Calculated properties

According to LAK on r²SCAN geometries, an O atom (bonded to 3 In at 2.09 to 2.15 Å) in amorphous InGaZnO_x (In/Ga/Zn molar ratio 3/1/1) (quenched structure 5, no defects) (remark: such values missed their lab check; a learned potential made the glass) has a quadrupole coupling C_Q of ¹⁷O of 4.46 MHz. At the r²SCAN+rVV10 level, an O atom (bonded to H and O; accepting an H bond from O, donating an H bond to O) of intact adsorbed H2O2 on HfO2(001) (monoclinic, hydroxylated, bridging OH at 7.6 nm⁻²) (adsorption density 0.95 nm⁻²) shows a bond length O-H of 1.03 Å, a bond length O-O of 1.47 Å, a hydrogen-bond length from H to its acceptor (accepted from O) of 1.81 Å, a hydrogen-bond length from H to its acceptor (donated to O) of 1.54 Å and a height above the adsorbate-free surface's top heavy atom of 1.5 Å. At the CCSD(T)//ωB97X-D3(BJ) level, the gas-phase dissociation VCpF → VCp + F (remark: not checked against measurements) shows a bond dissociation energy at 0 K of 6.70 eV. According to HSE06 on r²SCAN geometries, Mg substituting for Al at the As core of a 90° Shockley partial in cubic AlAs (space group F-43m, cubic) (Burgers vector 1/6⟨112⟩, line along ⟨110⟩, glide plane (111), core structure: glide set, with the double-period reconstruction, one defect per 16.1 Å of line) (remark: the same calculation in r2SCAN missed its lab check in Si; includes the potential of a charged line, which depends on the cell) has a binding energy to the dislocation (positive if they attract, Fermi level 0.77 eV above the valence band) of 0.83 eV and a binding energy to the dislocation (positive if they attract, Fermi level 1.45 eV above the valence band) of 0.83 eV. According to PBEsol on r²SCAN+rVV10 geometries, a theta-Al2O3 (001) slab model (space group C2/m, 6 cation layers, no substrate) (p(2×1), 1 peroxide-forming O adatoms on each face per 34 Å² cell, hkl on a = 11.8, b = 2.9, c = 5.6 Å) (remark: not checked against measurements) has an energy change from the bare film (per O added as a peroxide, taking up O2, negative if favorable) of -0.668 eV. At the ωB97M-V//ωB97X-D3(BJ) level, the gas-phase abstraction Pt(CH3)3Cp + O → Pt(CH2)(CH3)2Cp + OH (remark: this method missed its lab check on transition metals' reaction enthalpies) shows a reaction enthalpy at 298 K of -12.0 kJ/mol, a Gibbs energy of reaction at 100 °C and 1 bar of -23.4 kJ/mol, a Gibbs energy of reaction at 200 °C and 1 bar of -27.0 kJ/mol, a Gibbs energy of reaction at 300 °C and 1 bar of -30.8 kJ/mol and a Gibbs energy of reaction at 400 °C and 1 bar of -34.8 kJ/mol. At the HSE06 ΔSCF on r²SCAN geometries level, a random atom in amorphous InGaZnO_x (In/Ga/Zn molar ratio 2/1/3) (no defects) (remark: not checked against measurements; a learned potential made the glass) shows a core-level Zn 2p binding-energy shift (relative to its element's mean in the defect-free film, mean over 14 sites) of 0.11 eV, a core-level Zn 2p binding-energy shift (relative to its element's mean in the defect-free film, lowest of 14 sites) of -0.32 eV, a core-level Zn 2p binding-energy shift (relative to its element's mean in the defect-free film, highest of 14 sites) of 0.90 eV, a scatter (1σ) of the core-level Zn 2p binding-energy shift (over 14 sites) of 0.30 eV, a core-level Zn 2p binding-energy shift (relative to its element's mean in the defect-free film, mean over the 11 sites where it's bonded to 4 O) of 0.17 eV and a core-level Zn 2p binding-energy shift (relative to its element's mean in the defect-free film, mean over the 3 sites where it's bonded to 5 O) of -0.11 eV. According to r²SCAN molecular dynamics, a primary P recoil in cubic GaP (space group F-43m, cubic) (144-atom cell, T = 0 K, struck atom bound to 4 Ga atoms, initial momentum tilted about 3° from [-1-1-1] and 3° from the direction of a bonding partner, Ga atom 2.4 Å forward along the recoil axis at a lateral offset of 0.1 Å) (remark: the pseudopotentials are a few % off in the closest collision) has a greatest kinetic energy of any other atom (after a recoil of 13.1 eV) of 7.8 eV and a greatest kinetic energy of any other atom (after a recoil of 14.3 eV) of 8.7 eV. According to HISS, interstitial Si near the interface of HfO2/SiO2 on Si(001) (2.2 Å into the amorphous SiO2 from interface 2, the first interface of SiO2 with HfO2, bonded to 4 O at charge +2, bonded to 2 O at charge 0, Fermi level at the VBM of Si, against Si) (remark: one site in one model; its depth differs with its charge; not checked against measurements) has a formation energy (charge +1) of 1.75 eV. At the LAK with a full core hole on r²SCAN geometries level, an O atom (neighbours In at 2.09 Å (which has 5 O), In at 2.13 Å (4 O), In at 2.29 Å (6 O), In at 2.30 Å (6 O); 2.55 Å from the defect) at an O vacancy (charge +2; the missing O was bonded to 3 In; nearest metals In at 2.2 Å, In at 2.5 Å, Ga at 2.7 Å, Zn at 2.7 Å and Zn at 2.8 Å) in amorphous InGaZnO_x (In/Ga/Zn molar ratio 2/1/1) (broadening width 1 eV, energies corrected to reproduce the experimental peak in ZnO) (remark: such values missed their lab check; a learned potential made the glass; includes a lasting rearrangement of the glass) shows an onset of the O K-edge absorption (where the cross-section reaches 0.25 Mb) of 531.17 eV, a centroid of the O K-edge absorption (over 528 to 548 eV) of 538.28 eV, a peak energy of the O K-edge absorption (1st of 2 peaks) of 532.4 eV and a peak energy of the O K-edge absorption (2nd of 2 peaks) of 538.7 eV. At the r²SCAN+rVV10 level, an O atom (in C4H9O; bonded to C, and to Si of the surface) of reacted tBuOH (split into C4H9O (on Si) and H (on Ge)) on hydrogen-passivated Si0.5Ge0.5(100)-2×1 surface (one H on each dimer atom) (adsorption density 0.82 nm⁻²) (remark: one random arrangement of the alloy; other products may be lower) shows a bond length O-C of 1.45 Å, a bond length O-Si (to the surface) of 1.64 Å and a height above the adsorbate-free surface's top heavy atom of 1.5 Å. According to RPBE-D3//r²SCAN+rVV10, pyridine adsorbed on GaN(10-10), with one OH on each top Ga and one H on each top N (coverage 1.01 per nm², intact) (remark: not checked against measurements) has an adsorption energy (negative if bound) of -0.61 eV. At the r²SCAN level, cubic ZrN (space group Fm-3m, cubic) (under uniaxial tension along [210], all other stress components relaxed) shows a true tensile stress (at 15% tensile strain) of 32.1 GPa, a true tensile stress (at 17.5% tensile strain) of 31.8 GPa and a true tensile stress (at 20% tensile strain) of 30.7 GPa. At the HSE06 ΔSCF on r²SCAN+rVV10 geometries level, a Hf atom (bonded to 4 N, and to O of the surface) of intact adsorbed Hf(NEt2)4 on non-crystalline SiO2 carrying 4.1 fluorine atoms per nm² of surface (adsorption density 0.69 nm⁻²) (remark: not checked against measurements; one small patch, and a learned potential made the glass; the surface is metastable, as it has a lower form; less sure for a transition metal in a compound) shows a core-level Hf 4f7/2 binding-energy shift (relative to Hf bonded to 4 N in gaseous Hf(NEt2)4) of 1.15 eV. At the LDA level, monoclinic-phase Hf0.5Zr0.5O2 (P21/c) with 1.56% of anion sites occupied by Se (fully relaxed, single Hf16Zr16O63Se SQS) (remark: not checked against measurements) shows a shortest edge of the pseudocubic cell of 5.078 Å, a middle edge of the pseudocubic cell of 5.200 Å and a longest edge of the pseudocubic cell of 5.201 Å. According to HISS, an O vacancy with added 2 H near the interface of Al2O3 on 4H-SiC(0001) (0.8 Å into the amorphous Al2O3 from interface 1, the Si face, (0001), of 4H-SiC against Al2O3) (remark: one site in one model; a lower structure may be missing; the passivant doesn't stay bonded at the defect; not checked against measurements) has a binding energy (positive if bound) relative to 2 free H atoms (Fermi level at the VBM of 4H-SiC) of 6.45 eV.